First-principles data

MgZn2SSe2 (space group Cmc21) was studied in vdW-DF2, where its hole effective mass (harmonic mean over directions) equals 0.414 m₀. rhombohedral SnY2CaO6 (space group R3, #146) was studied in GGA-PBEsol (remark: doubtful), where its hole effective mass (harmonic mean over directions) equals 2.295 m₀. monoclinic Ba3SSe2 (space group C2/c, #15) was studied in GGA-PBEsol, where its hole effective mass (harmonic mean over directions) equals 0.492 m₀, its VRH shear modulus G equals 23.73 GPa, its aggregate Young's modulus Y (VRH) equals 59.92 GPa, its Poisson's ratio (Voigt–Reuss–Hill average) equals 0.263 and its vL (polycrystal) equals 3.876 km s⁻¹. MgPbP2 (space group I-42d) was studied in r2SCAN meta-GGA, where its hole effective mass (harmonic mean over directions) equals 0.214 m₀, its VRH shear modulus G equals 25.27 GPa, its aggregate Young's modulus Y (VRH) equals 65.71 GPa, its C11 equals 74.82 GPa and its C12 equals 44.39 GPa. Within DFT-LDA, tetragonal cesium tellurate (space group I4/mmm, #139) is found to have a hole effective mass (harmonic mean over directions) of 1.637 m₀. BeZn3SeTe2S (space group Pmm2) was studied in r2SCAN meta-GGA, where its hole effective mass (harmonic mean over directions) equals 0.295 m₀, its maximum zone-centre vibrational frequency of the computational cell equals 475.5 cm⁻¹ and its excess enthalpy over a mechanical mixture of Pmm2 BeZn3SeTe3 and Pmm2 BeZn3SeS3 equals 35.28 meV/atom. Within optPBE-vdW, tetragonal Sr4SbBiO (space group I4mm, #107) is found to have a hole effective mass (harmonic mean over directions) of 0.247 m₀. Within r²SCAN+rVV10, orthorhombic Lu4PbBaO8 (space group Amm2, #38) is found to have a hole effective mass (harmonic mean over directions) of 2.118 m₀. Within MS0, Ga2Al2N3P (space group Cmm2) (remark: doubtful) is found to have a hole effective mass (harmonic mean over directions) of 0.556 m₀. orthorhombic Sn2SiC3 (space group Imm2, #44) was studied in GLLB-SC, where its hole effective mass (harmonic mean over directions) equals 0.356 m₀. monoclinic Li3Fr2I5 (space group C2/m, #12) was studied in SOGGA, where its hole effective mass (harmonic mean over directions) equals 0.805 m₀. Within GGA-PBEsol, hexagonal AlGaInP3 (space group P6_3mc, #186) is found to have a hole effective mass (harmonic mean over directions) of 0.289 m₀, a VRH shear modulus G of 40.72 GPa, an aggregate Young's modulus Y (VRH) of 104.0 GPa, a C11 of 135.9 GPa and a C12 of 52.97 GPa. Within r2SCAN meta-GGA, tetragonal ordered CdS0.25Se0.25Te0.5 (space group P-42m, #111) is found to have a hole effective mass (harmonic mean over directions) of 0.231 m₀. orthorhombic VMgNaO4 (space group Cmcm, #63) was studied in LDA+U, where its hole effective mass (harmonic mean over directions) equals 2.574 m₀. hexagonal CuKTe (space group P-6m2, #187) was studied in GGA-PBEsol, where its hole effective mass (harmonic mean over directions) equals 0.243 m₀, its VRH shear modulus G equals 19.81 GPa, its aggregate Young's modulus Y (VRH) equals 49.59 GPa, its C11 equals 93.30 GPa and its C12 equals 37.17 GPa. monoclinic RhBiBr6 (space group C2, #5) was studied in DFT-LDA (remark: doubtful), where its hole effective mass (harmonic mean over directions) equals 1.685 m₀. Within r2SCAN meta-GGA, cubic IrPbKH6 (space group F-43m, #216) (remark: doubtful) is found to have a hole effective mass (harmonic mean over directions) of 2.767 m₀. Within r2SCAN meta-GGA, cubic YRa2SbO6 (space group Fm-3m, #225) (remark: doubtful) is found to have a hole effective mass (harmonic mean over directions) of 1.549 m₀. rhombohedral ordered In0.375Ga0.625P0.25As0.75 (space group R3m, #160) was studied in r²SCAN+rVV10, where its hole effective mass (harmonic mean over directions) equals 0.126 m₀. Within GGA-PBEsol, orthorhombic Bi3YO4Se2 (space group Amm2, #38) is found to have a hole effective mass (harmonic mean over directions) of 0.500 m₀, a VRH shear modulus G of 36.93 GPa, an aggregate Young's modulus Y (VRH) of 96.78 GPa, a maximum zone-centre vibrational frequency of the computational cell of 520.3 cm⁻¹, an excess enthalpy over a mechanical mixture of I4/mmm Bi2O2Se and I4/mmm Y2O2Se of 7.113 meV/atom and a Poisson's ratio (Voigt–Reuss–Hill average) of 0.310. AlB7P8 (space group P3m1) was studied in GGA-PBEsol, where its hole effective mass (harmonic mean over directions) equals 0.364 m₀, its VRH shear modulus G equals 126.9 GPa, its aggregate Young's modulus Y (VRH) equals 297.2 GPa, its maximum zone-centre vibrational frequency of the computational cell equals 767.0 cm⁻¹, its excess enthalpy over a mechanical mixture of P63mc BP and P63mc AlP equals 142.7 meV/atom and its Poisson's ratio (Voigt–Reuss–Hill average) equals 0.171. tetragonal magnesium germanium nitride (space group I-42d, #122) was studied in GGA-PBEsol, where its hole effective mass (harmonic mean over directions) equals 0.535 m₀, its VRH shear modulus G equals 78.79 GPa, its aggregate Young's modulus Y (VRH) equals 202.2 GPa, its C11 equals 244.0 GPa and its C12 equals 100.2 GPa. trigonal scandium oxysulfide (space group P-3m1, #164) was studied in GGA-PBEsol, where its hole effective mass (harmonic mean over directions) equals 0.682 m₀, its VRH shear modulus G equals 77.88 GPa, its aggregate Young's modulus Y (VRH) equals 198.9 GPa, its C11 equals 243.2 GPa and its C12 equals 108.2 GPa. tetragonal InAgAt4 (space group I-4, #82) was studied in r2SCAN meta-GGA, where its hole effective mass (harmonic mean over directions) equals 0.592 m₀.